Calculated properties

At the r²SCAN+rVV10 level, cobalt at an interstitial site (Co_{i}) in alpha-MoTe2 (remark: this charge state isn't settled) shows a net atomic charge of Co from Bader analysis, defect charge state +1 of -0.03 e.

According to DFT (r2SCAN), Co on In's site in InAlP2 (P-4m2) has a net atomic charge of Co from Bader analysis, defect charge state +1 of 0.50 e, a net atomic charge of Co from Bader analysis, defect charge state 0 of 0.60 e, a net atomic charge of Co from Bader analysis, defect charge state -1 of 0.66 e and a net atomic charge of Co from Bader analysis, defect charge state -2 of 0.45 e.